| Compound | Symmetry | Functional | Magnetic moment [Bohr magnetons per atom] |
|---|---|---|---|
| SrPdPF | P4/nmm | DFT-PBE | 0.0 |